{"compound": "In2AlSb3", "space_group": "I-4m2", "system": "Cd substituting for Al, 1 in 5", "method": "PET-OMat-S (machine-learned potential)", "substitution energy [eV]": 0.29}
{"compound": "HgS3Zn2", "space_group": "P63mc, hexagonal", "system": "neutral vacant zinc site (site 2 of 2), 36-atom cell", "method": "DFT-LDA", "remark": "doubtful: the moment doesn't fit the electron count, so bands are partly filled on this k-mesh", "net spin moment of the cell [μB]": 0.635, "largest spin moment on one atom [μB]": 0.117}
{"compound": "Li2CN2 (lithium carbodiimide)", "space_group": "I4/mmm, tetragonal", "system": "silicon replacing nitrogen, 1 in 18", "method": "DFT-LDA", "net spin moment of the cell [μB]": 1, "largest spin moment on one atom [μB]": 0.485}
{"compound": "SnGe2N4", "space_group": "P21/m", "method": "RPBE", "remark": "doubtful: it includes the strain energy of another functional's geometry", "energy of mixing from Sn3N4 and Ge3N4 in the P63/m structure [meV/atom]": 31.61}
{"compound": "MgGeN2 (magnesium germanium nitride)", "space_group": "R-3m, rhombohedral", "system": "(10-10) surface plane, 3.4 Å film", "method": "GGA-PBEsol", "work function [eV]": 5.36}
{"compound": "CdMgO3Zn", "space_group": "Cm, monoclinic", "method": "GGA-PBE", "remark": "doubtful", "hole mass (harmonic mean over directions) [m_e]": 0.657}
{"compound": "GeSi2", "space_group": "C2/m", "method": "GGA-PBE", "lattice constant a [Å]": 17.12, "lattice constant b [Å]": 3.939, "lattice constant c [Å]": 7.878, "density [g/cm³]": 3.310, "mean distance to the nearest neighbour [Å]": 2.390, "β of the conventional cell [°]": 103.3}
{"compound": "ZrCoBi", "space_group": "F-43m", "system": "neutral Bi vacancy, 24-atom cell", "method": "r²SCAN", "mean outward shift of the defect site's first shell of neighbours [Å]": 0.050, "largest shift of a host atom [Å]": 0.050}